formula, space group, case, method, remark, result
As-site-doped GaAs (F-43m) with 6.9×10²⁰ C atoms per cm³ (3.12% of that sublattice), -, "periodic dopants in the neutral charge state, lattice vectors of the r2SCAN-relaxed undoped host, spin-orbit effects omitted", HSE06 on r2SCAN geometries, not checked against measurements, number of mobile holes per impurity atom 1; calculated undoped band-gap energy E_g0 1.304 eV
gaseous Mn2(CO)10, -, name: dimanganese decacarbonyl, B2GP-PLYP-D3(BJ)//ωB97X-D3(BJ), not checked against measurements; the double hybrid and the other functionals disagree; spin-contaminated, vertical electron affinity (VEA) -1.42 eV; adiabatic electron affinity 0.62 eV; negative-ion vertical detachment energy 1.40 eV
a-Al2O3 with F coverage of 7.2 nm⁻², -, "surface O atom (bonded to 2 Al; 2.3 Å below the adsorbate-free surface's top heavy atom) beside reacted InMe3 (split into C2H6In (on F) and CH3 (on Al)), surface concentration Γ = 0.90 nm⁻²", HSE06 ΔSCF on r2SCAN+rVV10 geometries, "its lab check passed, but had no case like this; one small patch, and a learned potential made the glass; the surface is metastable, as it has a lower form; other products may be lower", O 1s XPS peak position on a binding-energy scale zeroed at the adsorbate-free surface's vacuum level and calibrated with one measured line 536.02 eV; O 1s binding energy shift relative to the substrate peak -1.70 eV
gas-phase ion-pair formation e⁻ + Ru(CO)3(NMe3) → Ru(CO)3⁻ + NMe3⁺ + e⁻, -, -, B2GP-PLYP-D3(BJ)//ωB97X-D3(BJ), not checked against measurements, "E_th (thermochemical, 0 K) 7.52 eV"
clean (100) surface of silicon with p(2×2) ordering of buckled dimers, -, "Sn atom (in Cl2Sn; bonded to 2 Cl, and to Si of the surface) of reacted SnCl4 (split into Cl2Sn (on Si) and 2 × Cl (on Si)), surface concentration Γ = 0.85 nm⁻²", r2SCAN on r2SCAN+rVV10 geometries, other products may be lower, Q_Bader of Sn (ground state) 0.89 e
gas-phase dissociative electron attachment e⁻ + MeOCH2CH2OMe → CH2OMe⁻ (rearranged) + CH2OMe, -, "parent molecule: 1,2-dimethoxyethane", PBE0-D3(BJ)//ωB97X-D3(BJ), not checked against measurements, "E_th (thermochemical, 0 K) 1.62 eV"
"gallium zinc oxide (amorphous, 5 Ga per 1 Zn)", -, "O atom (bonded to 1 Ga and 2 Zn; 3.93 Å from the defect) at an O vacancy holding two H (charge +2; as one H on metal and a hydroxyl; the missing O was bonded to 2 Ga and 2 Zn; nearest metals Ga at 1.8 Å, Zn at 2.2 Å, Ga at 2.3 Å, Zn at 2.5 Å and Ga at 3.2 Å)", LAK on r2SCAN geometries, such values missed their lab check; a learned potential made the glass, ¹⁷O quadrupolar coupling constant C_Q 5.45 MHz
4H-carborundum, "P6_3mc, #186", "(H_i + Cl_C) complex, 4H polytype, charge +1, spin 1/2, on the quasi-cubic site of C, about C1 symmetry, nucleus: C with 4 Si at 1.83 to 1.90 Å, 1.83 Å from the atom with the most spin", HSE06, -, isotropic ¹³C hyperfine coupling constant 32.2 MHz; dipolar ¹³C hyperfine coupling constant T (A∥ = a_iso + 2T) 1.81 MHz; integrated spin magnetization in the atom's Voronoi volume 0.031 electrons; integrated s spin density inside the atomic PAW sphere 0.004 electrons; p-orbital spin population in the atom's PAW sphere 0.003 electrons
gaseous SiH2FCl⁺, -, "doublet, cation of: chlorofluorosilane", ωB97X-D3(BJ), -, shortest Si–H bond length (central atom to ligand) 1.463 angstrom; maximum centre-to-ligand Si–H distance 1.605 angstrom; Si–F interatomic distance 1.549 angstrom; Si–Cl interatomic distance 2.027 angstrom; Cl–Si–F valence angle 115 degrees; smallest ∠(Cl–Si–H) 74 degrees
"fluorinated anatase TiO2(001), with 4.7 terminal F per nm²", -, surface Ti atom (bonded to F and 4 O; 1.4 Å below the surface's top heavy atom; one of 6 alike), r2SCAN ΔSCF on r2SCAN+rVV10 geometries, "its lab check passed, but had no case like this; the real surface's full reconstruction is left out; less sure for a transition metal in a compound", Ti 2p3/2 binding energy shift relative to the substrate peak -0.02 eV; initial-state contribution to the Ti 2p3/2 core-level shift relative to the substrate peak -0.52 eV; core-hole screening contribution to the Ti 2p3/2 BE shift relative to the substrate signal 0.50 eV
bcc Mo(110)/melt-quenched Ta2N/bcc Mo(110) junction with a Ta2N thickness of about 10 Å, -, "small samples, N = 3, lowest-energy one taken, film stack named from the bottom layer upward, close-packed directions parallel", r2SCAN + Landauer transport, this method missed its lab check on sharp joins of pure metals; a learned potential made the glass; the film has reacted with the leads, RA 3.30 fΩ m²; mean electron reflectance 79.3 %; ballistic Landauer conductance per unit area 0.2399 ×10¹⁵ S/m²
Mo/1H-WSe2 free-standing monolayer with two adjacent top-face Se monovacancies (one Mo atom), -, adatom site after deposition from below, r2SCAN+rVV10, -, net atomic charge of Mo from Bader analysis 0.57 e; Hirshfeld magnetic moment of Mo 4.55 μB; N↑ − N↓ 6 μB; minimum Mo–Se separation 2.68 angstrom
the gas-phase dissociative electron attachment e⁻ + GeH3(SH) → GeH2(SH) + H⁻, -, -, ωB97M-V//ωB97X-D3(BJ), not checked against measurements, "E_th (thermochemical, 0 K) 2.65 eV"
InGaZnO4 (amorphous), -, "Ga atom (bonded to 5 O; 3.95 Å from the defect) at an O vacancy (charge +2; the missing O was bonded to 3 In and 1 Zn; nearest metals In at 2.2 Å, In at 2.4 Å, Zn at 2.5 Å, In at 2.5 Å and Zn at 3.1 Å)", r2SCAN, "not checked against measurements; a learned potential made the glass; without the cell's charged background, about 0.2 eV higher per unit of positive charge; with the core hole its sign may differ", initial-state Ga 1s core-level binding energy shift relative to the Ga average in the defect-free film 0.09 eV; defect-induced initial-state shift in the Ga 1s binding energy of the same atom 0.18 eV
gas-phase formation of SiH2ClSiCl3 and HCl from SiH2Cl2 and SiHCl3 by silylation, -, -, ωB97X-D3(BJ), -, change in entropy from reactants to products at 298 K and 1 bar -8.4 J/(mol K); ΣZPE(products) − ΣZPE(reactants) -7.7 kJ mol⁻¹
atomic O coadsorbed with 11.6 preadsorbed F atoms per nm² on Ir(111), -, slab cell with a surface area of 1.03 nm², rev-vdW-DF2, this method missed its lab check on clean surfaces, ΔE_form (ref. H2O(g) and H2(g)) 0.59 eV; ΔE_ads relative to the clean surface (positive = weaker adsorption) 0.15 eV
fragmentation of surface-bound MoO(OH) into surface-bound MoO and OH on the (001) face of beta-Mo2N terminated by molybdenum and nitrogen, -, -, harmonic transition-state theory on optB88-vdW//rev-vdW-DF2, the same calculation in rev-vdW-DF2 missed its lab check on barriers, "log10(k_f/s⁻¹) at 200 °C -2.2; log10(k_f/s⁻¹) at 300 °C 0.5; log10(k_f/s⁻¹) at 400 °C 2.3; log10(k_rev/s⁻¹) at 300 °C, per site at unit coverages 12.0"
"Cr–Cu pair (neutral atoms, isolated)", -, "lowest electronic state found, relative to the separated-atom limit", scalar-relativistic ωB97M-V, not checked against measurements, interatomic potential at 0.25 Å 7558.4 eV; interatomic potential at 0.3 Å 4876.8 eV; interatomic potential at 0.35 Å 3324.2 eV; interatomic potential at 0.4 Å 2364.8 eV; interatomic potential at 0.45 Å 1646.1 eV; interatomic potential at 0.5 Å 1150.6 eV
tetragonal germanium(IV) oxide, -, "Ru_Ge center, most favourable atomic arrangement for each defect charge", r2SCAN, not checked against measurements, "ΔV_rel (q = +1, E_F = E_V) 4.6 Å³; relaxation volume for q = +1, E_F at the CBM 12.9 Å³"
SiHCl3 on Si-terminated Mo5Si3(110), -, -, RPBE//rev-vdW-DF2, the same calculation in rev-vdW-DF2 missed its lab check, adsorption energy (negative values indicate binding) 0.36 eV; E_f [HCl(g)/SiH4(g)/H2(g) reference] -1.78 eV
gas-phase dissociative electron attachment e⁻ + Hf(MeCp)Me(OMe) → HfMe(OMe) + MeCp⁻, -, -, PBE0-D3(BJ)//ωB97X-D3(BJ), not checked against measurements, "E_th (thermochemical, 0 K) 2.92 eV"
Ga(NMe2)3 adsorbed on bare Cu(111), -, "non-dissociative adsorption, θ = 0.67 nm⁻²", r2SCAN+rVV10, -, net atoms-in-molecules (Bader) charge on the adsorbate -0.13 e; work function change upon adsorption -0.87 eV
"Rh2 cluster on defective freestanding 1L-MoS2, with 1 of every 16 top-face S atoms missing", -, "lowest total energy among the structures sampled, no cluster-surface reaction", HSE06+D3(BJ)//r2SCAN+rVV10, the same calculation in r2SCAN+rVV10 missed its lab check; each separated part has a vacancy of its own, energy released per atom when isolated adatoms aggregate into the cluster (positive if exothermic) -0.84 eV; dissociation energy for loss of one atom as an isolated adatom -1.68 eV
CN_ads on ruthenium (10-15), -, -, rev-vdW-DF2, -, net QTAIM charge on the adsorbate -0.95 e; ΔΦ (after minus before adsorption) at one adsorbate per 1.35 nm² 0.09 eV; highest harmonic vibrational frequency of the adsorbate 1202 cm^-1
Ag (metallic silver), "Fm-3m, #225", "one fluorine atom captured by a single vacancy, fluorine uptake from HF with H2 evolution, at a site bordered by 12 Ag, counting the cost of creating the vacancy", r2SCAN+rVV10 on rescaled r2SCAN geometries, "not checked against measurements; it has a very soft mode at the vacancy, so its vibrations are rough", ZPE-corrected solution energy (ZPE from r2SCAN) 0.98 eV
gas-phase dissociative ionization e⁻ + GaMeCl → GaMe + Cl⁺ + 2 e⁻, -, -, PBE0-D3(BJ)//ωB97X-D3(BJ), not checked against measurements, "E_th (thermochemical, 0 K) 15.99 eV"
alpha-quartz silicon(IV) oxide, -, "(F_i + C_O) complex, charge 0, spin 1/2, about C1 symmetry, nucleus: O with 2 Si at 1.61 to 1.62 Å, 2.79 Å from the atom with the most spin", HSE06, -, p-orbital spin population in the atom's PAW sphere 0.012 electrons
MgCl + H⁺ + 2e⁻ channel in the electron ionization of gas-phase MgHCl, -, -, ωB97M-V//ωB97X-D3(BJ), not checked against measurements, "E_th (thermochemical, 0 K) 16.49 eV"
the gas-phase reaction WH5 → WH4 + H, -, -, r2SCAN-D4//PBE0-D3(BJ), not checked against measurements, "bond dissociation enthalpy, ΔH_298 228.8 kJ mol⁻¹"
one W atom on free-standing monolayer 1T-HfS2 with one S vacancy in the upper face, -, where it lands from below, r2SCAN+rVV10, this method missed its lab check, height above the mid-plane of the sheet -1.79 angstrom
bare TiN(100) surface, -, "reaction HfCpCl3 → Hf(C5H5)Cl2* + Cl* (HfCpCl3 = trichloro(cyclopentadienyl)hafnium), in-plane cell area 1.16 nm²", rev-vdW-DF2//r2SCAN+rVV10, r2SCAN+rVV10 missed its lab check on barriers, activation energy from the adsorbed state 0.50 eV; TS energy relative to separated reactants -1.76 eV
gaseous Hf(NHEt)(NMe2)3, -, -, PBE0-D3(BJ), -, "μ 0.46 D; E(HOMO) -5.83 eV; calculated HOMO/LUMO gap, ΔE_H-L 5.53 eV; ZPE correction to the electronic energy 853.6 kJ mol⁻¹; S°(298 K) 635 J/(mol K); harmonic vibrational frequency of the most intense IR band 2963 cm^-1"